Calculated properties

We ran r2SCAN+U+rVV10 on the (001) surface of CdMnGeO4 [Imma] and found that its ionisation energy is 5.74 eV.